First-principles data

Task: estimate the r²SCAN result for EuSnTeO6 in P312 (absolute temperature 300 K).
Answer: median mean free path of heat carriers 31 nm, thermal-conductivity-weighted median phonon group velocity 2.6 km s⁻¹ and τ_median of heat-conducting phonons 13 ps

Q: What does r²SCAN give for PdGeF6 in P-31c (absolute temperature 600 K)?
A: The median mean free path of heat carriers is 21 nm, the thermal-conductivity-weighted median phonon group velocity is 2.6 km s⁻¹ and the τ_median of heat-conducting phonons is 6.9 ps.

Task: estimate the r²SCAN result for zirconia in Pnma (absolute temperature 300 K).
Answer: median mean free path of heat carriers 60 nm, thermal-conductivity-weighted median phonon group velocity 3.8 km s⁻¹ and τ_median of heat-conducting phonons 14 ps

Q: What does r2SCAN+U give for AlCrSnO6 in P42nm (at 300 K)?
A: The median mean free path of heat carriers is 39 nm, the thermal-conductivity-weighted median phonon group velocity is 4.1 km s⁻¹ and the τ_median of heat-conducting phonons is 8.2 ps.

Q: What does r²SCAN give for InSbO4 in Cmmm (at 300 K)?
A: The median mean free path of heat carriers is 66 nm, the thermal-conductivity-weighted median phonon group velocity is 3.6 km s⁻¹ and the τ_median of heat-conducting phonons is 18 ps.

Q: What does r2SCAN+U give for Ba2CrNbO6 in P63/mmc (absolute temperature 600 K)?
A: The median mean free path of heat carriers is 34 nm, the thermal-conductivity-weighted median phonon group velocity is 3.2 km s⁻¹ and the τ_median of heat-conducting phonons is 6.9 ps.

Task: estimate the r2SCAN+rVV10 result for MgZnSn2As4 in I-4 (absolute temperature 600 K).
Answer: median mean free path of heat carriers 92 nm, thermal-conductivity-weighted median phonon group velocity 2.1 km s⁻¹ and τ_median of heat-conducting phonons 39 ps

Task: estimate the r2SCAN+rVV10 result for Rb2PdTe2 in Immm (absolute temperature 300 K).
Answer: median mean free path of heat carriers 19 nm, thermal-conductivity-weighted median phonon group velocity 1.8 km s⁻¹ and τ_median of heat-conducting phonons 10 ps